Computed values

revM06 gives Sc2GaAl2N5 in F222 a calculated band gap E_g of 4.94 eV.